Calculated properties

Ni5GaP (space group P4/mmm), on the lattice of Pd5GaP
functional: DFT-HSE06
calculated electronic band gap: 0.00 eV

BeCaO2 (space group I-42d), +0.5% biaxial strain in the (001) plane
functional: DD-PBE0
calculated electronic band gap: 7.57 eV

YGeTaO<sub>6</sub> (space group P4<sub>2</sub>nm)
functional: DFT-r2SCAN
calculated electronic band gap: 3.18 eV

Y<sub>4</sub>SnTe<sub>4</sub> (space group C2/m)
functional: DFT-PBEsol
calculated electronic band gap: 0.00 eV

IrGe<sub>2</sub> (space group C2/m)
functional: DFT (LDA)
calculated electronic band gap: 0.00 eV

ordered K<sub>0.5</sub>Rb<sub>0.5</sub>CdIrCl<sub>6</sub> (space group C2)
functional: GLLB-SC
calculated electronic band gap: 3.81 eV

FeRu<sub>3</sub>Al<sub>12</sub> (space group Amm2), -2.25% biaxial strain in the (001) plane, other dimensions held
functional: DFT-HSE06
remark: doubtful: the k-points may have missed a band edge, or a crossing of bands
calculated electronic band gap: 0.32 eV

Mn6S4SeTe (space group Cm)
functional: DFT-HSE06
remark: not the ground state
calculated electronic band gap: 1.37 eV

NiAg4Al5 (space group P3m1)
functional: PBEsol+DMFT
calculated electronic band gap: 0.00 eV

CdCN<sub>2</sub> (space group R-3m)
functional: ωB97X
calculated electronic band gap: 8.30 eV

CuAl<sub>3</sub>P<sub>2</sub>S<sub>2</sub> (space group P-4m2), on the lattice of CuAl3P2Se2
functional: ωB97X
calculated electronic band gap: 7.16 eV

Y3Ru2In (space group P4/mmm)
functional: DFT-HSE06
calculated electronic band gap: 0.00 eV